Within r2SCAN, the (201) surface of Ta7Mo5 [Cmmm] is found to have a work function of 4.71 eV.
Within the study of adsorption in HSE06+D4 (starting from r2SCAN's structures), the (10-10) surface plane of hexagonal LuAl3C3 [P6_3/mmc] (remark: at this coverage) is found to have an adsorption energy of H by HSE06+D4 of -0.42 eV.
Within r2SCAN, the (110) surface plane of orthorhombic Ni5Ga3 [Cmmm] (ISPIN = 1) is found to have a surface energy of 1.84 J/m².
MgZnTe2 [P-4m2] was studied in r2SCAN, where its electronic permittivity by r2SCAN equals 6.26.
In the lab, HfO2 (phase not stated) shows an electronic permittivity of 4 (refractive index squared). Within r2SCAN, HfO2 [P42/nmc] is found to have an electronic permittivity by r2SCAN of 4.73.
Within a search for surface states (r2SCAN), tetragonal Cu2MgSnTe4 [I-42m] (remark: a narrow gap among heavy atoms, without spin-orbit coupling) is found to have a calculated semilocal surface band gap of 0.37 eV.
orthorhombic SrNiIr [Imma] was studied in r2SCAN, where its density equals 10.50 g/cm³, its energy above competing phases equals 58 meV/atom, its cohesive energy equals 4.71 eV/atom and its states at Fermi level equals 0.57 per eV per atom.
monoclinic Ta5Ni [C2/m] was studied in r2SCAN, where its density equals 15.82 g/cm³, its energy above competing phases equals 108 meV/atom, its cohesive energy equals 7.43 eV/atom and its states at Fermi level equals 0.80 per eV per atom.